Compound	Space group	Case	Functional	Remark	Result
Cu2 Hg1 S4 Si1	I$\bar{4}$2m, no. 121	-	MACE-MPA-0 (machine-learned potential)	-	E$_f$ -0.4 eV/atom
ordered Sn$_{0.3}$Ge$_{0.1}$Si$_{0.6}$	Cm, no. 8	point defect Pb$_\text{Sn}$ (site 1 of 3), 1 in every 9 substituted	r2SCAN+rVV10	doubtful: it includes the strain energy of another functional's geometry	substitutional energy 0.6 eV
Ag1 Fe2 Pd6	C2/m, no. 12	(100) surface plane, 8.1 Å thin film	HSE06	-	work function φ 4.4 eV
Ca2 Cu1 Si3 Zn4	C222, no. 21	point defect Sb$_\text{Si}$ (4-fold site), 1 in every 9 substituted	r2SCAN	-	density of states within about 0.4 eV of the Fermi energy 0.240 states/eV per atom